Computed values

compound, functional, minimum distance across the interface d_min [Å], interface dipole potential step ΔV [eV]
Pnnm Ti2Se(110) on F-43m AlP(110), r²SCAN+rVV10, 2.37, -1.11
hexagonal Ti(10-11)/rock-salt LiF(100) interface, r²SCAN+rVV10, 2.12, 2.10